Simulation summary

the gas-phase reaction BMe2(NiPr2) → BMe2(NHiPr) + propene / transition-state theory on PBE0-D3(BJ) (remark: not checked against measurements) / log10 of the high-pressure rate constant in s⁻¹ (200 °C) -22.2 / log10 of the high-pressure rate constant in s⁻¹ (300 °C) -15.8 / log10 of the high-pressure rate constant in s⁻¹ (400 °C) -11.3
the gas-phase reaction MoHCl3(PMe3)2 → MoCl2(PMe3)2 + HCl / transition-state theory on ωB97M(2)//PBE0-D3(BJ) (remark: not checked against measurements; the products need a change of spin) / log10 of the high-pressure rate constant in s⁻¹ (200 °C) -6.0 / log10 of the high-pressure rate constant in s⁻¹ (300 °C) -2.5 / log10 of the high-pressure rate constant in s⁻¹ (400 °C) -0.1
the gas-phase reaction Se(OiPr)2 → Se(OH)(OiPr) + propene / transition-state theory on ωB97M-V//PBE0-D3(BJ) (remark: not checked against measurements) / log10 of the high-pressure rate constant in s⁻¹ (200 °C) -12.5 / log10 of the high-pressure rate constant in s⁻¹ (300 °C) -7.8 / log10 of the high-pressure rate constant in s⁻¹ (400 °C) -4.6
gas-phase reaction Hf(NEt2)(OMe)3 → Hf(NHEt)(OMe)3 + C2H4 / transition-state theory on ωB97M(2)//PBE0-D3(BJ) (remark: not checked against measurements) / log10 of the high-pressure rate constant in s⁻¹ (200 °C) -17.6 / log10 of the high-pressure rate constant in s⁻¹ (300 °C) -12.2 / log10 of the high-pressure rate constant in s⁻¹ (400 °C) -8.4
gas-phase reaction AlMe2(O2CH) → AlHMe2 + CO2 / transition-state theory on PBE0-D3(BJ) (remark: not checked against measurements; the saddle lies below the separated products) / log10 of the high-pressure rate constant in s⁻¹ (200 °C) -6.2 / log10 of the high-pressure rate constant in s⁻¹ (300 °C) -2.7 / log10 of the high-pressure rate constant in s⁻¹ (400 °C) -0.2
the gas-phase reaction GaH2(OMe) → GaH + MeOH / transition-state theory on ωB97M-V//PBE0-D3(BJ) (remark: not checked against measurements) / log10 of the high-pressure rate constant in s⁻¹ (200 °C) -12.3 / log10 of the high-pressure rate constant in s⁻¹ (300 °C) -7.7 / log10 of the high-pressure rate constant in s⁻¹ (400 °C) -4.5
gas-phase reaction GaMe2(NHMe) → GaHMe2 + HN=CH2 / transition-state theory on PBE0-D3(BJ) (remark: not checked against measurements; the saddle lies below the separated products) / log10 of the high-pressure rate constant in s⁻¹ (200 °C) -5.3 / log10 of the high-pressure rate constant in s⁻¹ (300 °C) -2.1 / log10 of the high-pressure rate constant in s⁻¹ (400 °C) 0.1
gas-phase reaction InH2(NEtMe) → InH2(NHMe) + C2H4 / transition-state theory on PBE0-D3(BJ) (remark: not checked against measurements) / log10 of the high-pressure rate constant in s⁻¹ (200 °C) -15.7 / log10 of the high-pressure rate constant in s⁻¹ (300 °C) -10.5 / log10 of the high-pressure rate constant in s⁻¹ (400 °C) -6.9
gas-phase reaction GaMe2(NHEt) → GaHMe2 + HN=CHMe / transition-state theory on ωB97M-V//PBE0-D3(BJ) (remark: not checked against measurements) / log10 of the high-pressure rate constant in s⁻¹ (200 °C) -4.1 / log10 of the high-pressure rate constant in s⁻¹ (300 °C) -1.1 / log10 of the high-pressure rate constant in s⁻¹ (400 °C) 1.0
gas-phase reaction Ag(OMe) → AgH + HCHO / transition-state theory on r2SCAN-D4//PBE0-D3(BJ) (remark: not checked against measurements) / log10 of the high-pressure rate constant in s⁻¹ (200 °C) 0.8 / log10 of the high-pressure rate constant in s⁻¹ (300 °C) 3.0 / log10 of the high-pressure rate constant in s⁻¹ (400 °C) 4.6
the gas-phase reaction Al(NEt2)3 → AlH(NEt2)2 + EtN=CHMe / transition-state theory on ωB97M-V//PBE0-D3(BJ) (remark: not checked against measurements) / log10 of the high-pressure rate constant in s⁻¹ (200 °C) -4.3 / log10 of the high-pressure rate constant in s⁻¹ (300 °C) -1.2 / log10 of the high-pressure rate constant in s⁻¹ (400 °C) 0.9
the gas-phase reaction In(OiPr)3 → InH(OiPr)2 + Me2CO / transition-state theory on CCSD(T)//PBE0-D3(BJ) (remark: not checked against measurements) / log10 of the high-pressure rate constant in s⁻¹ (200 °C) -0.1 / log10 of the high-pressure rate constant in s⁻¹ (300 °C) 2.4 / log10 of the high-pressure rate constant in s⁻¹ (400 °C) 4.2
gas-phase reaction Si(vinyl)4 → SiH(vinyl)3 + C2H2 / transition-state theory on CCSD(T)//PBE0-D3(BJ) (remark: not checked against measurements) / log10 of the high-pressure rate constant in s⁻¹ (200 °C) -28.7 / log10 of the high-pressure rate constant in s⁻¹ (300 °C) -21.3 / log10 of the high-pressure rate constant in s⁻¹ (400 °C) -16.1
the gas-phase reaction Hf(nBu)(NMe2)3 → HfH(NMe2)3 + C4H8, C4H8: 1-butene / transition-state theory on CCSD(T)//PBE0-D3(BJ) (remark: not checked against measurements) / log10 of the high-pressure rate constant in s⁻¹ (200 °C) -2.4 / log10 of the high-pressure rate constant in s⁻¹ (300 °C) 0.3 / log10 of the high-pressure rate constant in s⁻¹ (400 °C) 2.2
gas-phase reaction ZnMe(iBu) → ZnHMe + Me2C=CH2 / transition-state theory on PBE0-D3(BJ) (remark: not checked against measurements) / log10 of the high-pressure rate constant in s⁻¹ (200 °C) -6.5 / log10 of the high-pressure rate constant in s⁻¹ (300 °C) -3.0 / log10 of the high-pressure rate constant in s⁻¹ (400 °C) -0.6
gas-phase reaction SnCl3(NHiPr) → SnHCl3 + HN=CMe2 / transition-state theory on ωB97M(2)//PBE0-D3(BJ) (remark: not checked against measurements) / log10 of the high-pressure rate constant in s⁻¹ (200 °C) -10.9 / log10 of the high-pressure rate constant in s⁻¹ (300 °C) -6.7 / log10 of the high-pressure rate constant in s⁻¹ (400 °C) -3.7